Computed values

Compound, Space group, System, Method, Result
HfZrCN, "P2/m, #10", uniaxial strain ε = -1% along [001], PBEsol, unit-cell parameter a 5.629 angstrom; cell length b 3.247 angstrom; c-axis length 5.563 angstrom; D_calc 10.24 g/cm^3; avg. NN distance rNN 2.279 angstrom; shortest center-to-vertex distance in the N coordination polyhedron 2.289 angstrom
ReRu, P3m1, -, PBEsol, unit-cell parameter a 2.726 angstrom; c-axis length 21.66 angstrom; D_calc 17.11 g/cm^3; avg. NN distance rNN 2.662 angstrom; shortest center-to-vertex distance in the Re coordination polyhedron 2.642 angstrom; maximum distance from Re to its first-shell neighbors 2.740 angstrom